| Formula | Case | Method | Remark | Formation energy of a vacancy with respect to O2 at 0 K, without correction [eV] |
|---|---|---|---|---|
| short-circuited Mo(110)/Hf0.5Zr0.5O2(001)/Mo(110) capacitor with a polar Pca2_1 film | 8 cation planes thick, ordered alloy, bcc Mo strained to fit the film, abrupt single-domain model, polarization counted from cubic fluorite, polarized from bottom to top, with one O vacancy between cation planes 4 and 5 from the bottom, on a site that is fourfold in the bulk, one per 79 Å², neutral cell | RPBE on r²SCAN+rVV10 geometries | not checked against measurements | 5.57 |